r2SCAN run on Fe8Hf3In (R3m, #160) finished: site-projected magnetic moment of In = -0.09 μB
r2SCAN run on Np3P4 (I-43d, #220) finished: site-projected magnetic moment of Np = 3.02 μB, site-projected magnetic moment of P = -0.20 μB
r2SCAN run on AlFe5Pt6 (Cmmm, #65) finished: site-projected magnetic moment of Al = -0.05 μB
r2SCAN+U+rVV10 run on Cl6CrMgPb (Cc, #9) finished: site-projected magnetic moment of Cr = 3.45 μB
r2SCAN run on C3N6Na5 (Im-3m, #229) finished: site-projected magnetic moment of N = 0.08 μB
r2SCAN run on CoHfMn (Imma, #74) finished: site-projected magnetic moment of Hf = -0.48 μB, site-projected magnetic moment of Mn = 2.96 μB, site-projected magnetic moment of Co = 1.56 μB
r2SCAN run on CsNa2PuF6 (R3) finished: site-projected magnetic moment of Pu = 4.36 μB
r2SCAN run on GeLaMg (Pnma, #62) finished: site-projected magnetic moment of La = 0.27 μB, site-projected magnetic moment of Mg = 0.04 μB, site-projected magnetic moment of Ge = -0.04 μB
r2SCAN run on K3Li2RuF9 (P-3m1) finished: site-projected magnetic moment of Ru = 1.18 μB
r2SCAN run on CrNi2Pd (P4/mmm, #123) finished: site-projected magnetic moment of Ni = 0.42 μB, site-projected magnetic moment of Pd = 0.10 μB
r2SCAN run on Pd5Rh (Cmmm, #65) finished: site-projected magnetic moment of Rh = 1.34 μB
r2SCAN run on C12Co8La21Sn7 (Fm-3m, #225) finished: site-projected magnetic moment of Co = 0.30 μB
r2SCAN run on Ba4Ni (Fdd2) finished: site-projected magnetic moment of Ni = 0.12 μB
r2SCAN+U+rVV10 run on CdWF6 (C2/m) finished: site-projected magnetic moment of W = 0.91 μB
r2SCAN+rVV10 run on Cs2NiSe4Ta (C2/c, #15) finished: site-projected magnetic moment of Ni = 0.86 μB, site-projected magnetic moment of Ta = -0.05 μB
r2SCAN run on CuMnSe4Sn (Imma, #74) finished: site-projected magnetic moment of Cu = -0.09 μB, site-projected magnetic moment of Mn = 4.00 μB